When WSiC2 (space group Pmc21) is calculated with DFT (r2SCAN), the electronic density of states near the Fermi level (within about 0.2 eV) is 0.288 states/eV per atom.